First-principles data

Crystal, System, Theory, Remark, Quadrupole coupling C_Q of ⁷¹Ga [MHz], Field-gradient asymmetry η
amorphous phase of InGaZnO₄ (3 K/ps quench), "Ga atom (bonded to 5 O; 3.94 Å from the defect) at an O vacancy (charge 0; the missing O was bonded to 1 In, 1 Ga and 2 Zn; nearest metals Ga at 1.6 Å, Zn at 1.9 Å, Zn at 2.5 Å, In at 2.5 Å and Ga at 3.5 Å)", DFT-r2SCAN, such values missed their lab check; a learned potential made the glass, 18.6, 0.52